| Compound | Symmetry | System | Theory | Result |
|---|---|---|---|---|
| cubic Ba4As2S | Fd-3m | - | HSE06 hybrid DFT | computed least direct gap 1.50 eV; computed band gap with spin-orbit coupling 1.47 eV |
| tetragonal IrCo2Fe | P4/mmm | - | r2SCAN meta-GGA | net moment 1.93 μB/atom |
| SrMg2Sn2O7 | I4/mmm | 119Sn Mössbauer spectrum | r2SCAN meta-GGA | isomer shift against CaSnO3 or SnO2 (Sn) 0.00 mm/s; quadrupole splitting (Sn) 0.32 mm/s; field gradient Vzz (Sn) -3.86 ×10²¹ V/m²; field gradient's asymmetry (Sn) 0.00 |
| triclinic C13H32Br2N2O2 | P1 | - | r2SCAN+rVV10 | energy above hull 102 meV/atom; cohesive energy 4.08 eV/atom; density 1.54 g/cm³ |
| monoclinic V5Se4S4 | C2/m | - | r2SCAN meta-GGA | mean electron mass 5.60 m_e |
| rhombohedral ordered ScSe0.5S0.5 | R3m | - | r2SCAN meta-GGA | states at the Fermi level 0.14 per eV per atom |
| monoclinic CsRbO2Cl | Cm | - | r2SCAN+rVV10 | nearest neighbours (O–O) 1.33 Å; nearest neighbours (Rb–O) 2.90 Å; nearest neighbours (Cs–O) 3.03 Å; nearest neighbours (Rb–Cl) 3.28 Å |
| monoclinic C12H9Cl2N5OZn2 | C2/c | - | r2SCAN+rVV10 | electrons per atom (filled shells, N 2p) 3.6; band centre from the valence band top (filled shells, N 2p) -4.26 eV; electrons per atom (filled shells, H 1s) 0.7; band centre from the valence band top (filled shells, H 1s) -5.72 eV; electrons per atom (filled shells, Cl 3p) 5.7; band centre from the valence band top (filled shells, Cl 3p) -0.90 eV |
| triclinic GaFeSc4 | P-1 | - | r2SCAN meta-GGA | mean Bader basin volume (Sc) 15.1 Å³; mean Bader basin volume (Fe) 27.0 Å³; mean Bader basin volume (Ga) 36.9 Å³ |
| Lu3Ir | Pnma | - | r2SCAN meta-GGA | resistivity times mean free path along worst axis 31.0 ×10⁻¹⁶ Ω m² |
| triclinic C17H11N5O2 | P-1 | - | r2SCAN+rVV10 | volume 9.5 Å³/atom |
| rhombohedral Sc6O2N | R-3 | - | r2SCAN meta-GGA | energy of formation -1.84 eV/atom |
| rhombohedral SnMnTe2 | R-3m | - | r2SCAN+rVV10 | electrons per atom (filled shells, Mn 3d) 5.4; band centre from the Fermi level (filled shells, Mn 3d) -4.29 eV; electrons per atom (filled shells, Sn 5s) 1.9; band centre from the Fermi level (filled shells, Sn 5s) -6.80 eV; electrons per atom (filled shells, Sn 5p) 1.9; electrons per atom (filled shells, Te 5s) 1.8 |
| hexagonal Al3RuSc10 | P63/mmc | - | r2SCAN meta-GGA | volume 21.8 Å³/atom |
| Th2Cu4GaSi3 | P-4m2 | - | r2SCAN meta-GGA | electrons per atom (filled shells, Ga 4s) 1.2; band centre from the Fermi level (filled shells, Ga 4s) -6.74 eV; electrons per atom (filled shells, Ga 4p) 2.3; band centre from the Fermi level (filled shells, Ga 4p) -3.47 eV; electrons per atom (filled shells, Si 3p) 3.1; band centre from the Fermi level (filled shells, Si 3p) -3.35 eV |
| tetragonal AlGa6 | P4/nbm | - | r2SCAN meta-GGA | resistivity times mean free path along worst axis 11.5 ×10⁻¹⁶ Ω m² |
| hexagonal GaFe3Ge2 | P6/mmm | - | r2SCAN meta-GGA | permittivity at 633 nm (ε1) 8.0; permittivity at 633 nm (ε2) 24 |
| monoclinic Ca3K2Br8 | C2/m | - | r2SCAN+rVV10 | hole mass (along b) 3.8 m_e; hole mass (along c) 12 m_e; hole mass (normal to the bc plane) 28 m_e |
| Y2Ag3Zn | Pmm2 | - | r2SCAN meta-GGA | nearest neighbours (Ag–Zn) 2.62 Å; nearest neighbours (Ag–Ag) 2.74 Å; nearest neighbours (Y–Ag) 3.12 Å; nearest neighbours (Y–Zn) 3.16 Å |
| tetragonal Ga3Ta5 | I4/mcm | - | r2SCAN meta-GGA | reflectance (450 nm) 46 %; reflectance (550 nm) 47 %; reflectance (633 nm) 49 %; reflectance (650 nm) 49 % |
| monoclinic RhFeF | P2/m | - | r2SCAN meta-GGA | states at the Fermi level per eV per atom of its element (Fe 3d) 0.58; states at the Fermi level per eV per atom of its element (Rh 4d) 0.70; states at the Fermi level per eV per atom of its element (F 2p) 0.046 |
| cubic ZnRuZrSc | F-43m | 99Ru Mössbauer spectrum | r2SCAN meta-GGA | isomer shift against Ru metal (Ru) 0.14 mm/s; quadrupole coupling (Ru) 0.00 mm/s |
| orthorhombic Ir2Zr7Te2 | Imm2 | - | r2SCAN meta-GGA | reflectance (450 nm) 47 %; reflectance (550 nm) 49 %; reflectance (633 nm) 51 %; reflectance (650 nm) 51 % |
| monoclinic LuBr3 | C2/m | - | r2SCAN+rVV10 | volume 32.7 Å³/atom |